Calculated properties

r2SCAN gives rhombohedral lithium barium zinc silicide Li2BaZn2Si2 (space group R-3m) a mean Bader charge (Li) of 0.86 e, a mean Bader charge (Ba) of 1.25 e, a mean Bader charge (Zn) of -0.22 e and a mean Bader charge (Si) of -1.26 e.